DFT results

| crystal | space group | functional | result |
|---|---|---|---|
| CsNbWO$_{5}$F$_{2}$ | P2$_{1}$, #4 | r²SCAN+rVV10 | energy of formation -2.8 eV/atom |
| Y$_{5}$Si$_{4}$ | Pnma, #62 | LDA | energy of formation -0.8 eV/atom |
| Si8Sb3As8 | P-3 | r²SCAN+D4 | calculated band gap 0.5 eV |
| Cr$_{3}$Os$_{2}$Ag$_{2}$ | I4/mmm, #139 | r2SCAN | density 11.92 g/cm³; energy above competing phases 216 meV/atom; cohesive energy 4.42 eV/atom; states at Fermi level 0.43 per eV per atom |
| Co2NiPt3 | Cmmm | r2SCAN | density 15.88 g/cm³; energy above competing phases 1 meV/atom; cohesive energy 5.33 eV/atom; states at Fermi level 0.75 per eV per atom |
| ScTaS | P4/nmm, #129 | r2SCAN | energy of formation -1.3 eV/atom |
| MgCd$_{4}$O$_{5}$ | I4/m, #87 | r2SCAN | density 7.44 g/cm³; energy above competing phases 47 meV/atom; cohesive energy 3.56 eV/atom |
| (023) MgHf$_{2}$O$_{5}$ surface | Cmcm, #63 | r2SCAN | surface energy 1.2 J/m2 |